Computed values

According to HSE06 hybrid DFT, orthorhombic Ag2 S1 Se2 Sn1 (space group Cmc21, orthorhombic) has a calculated least direct gap of 0.88 eV.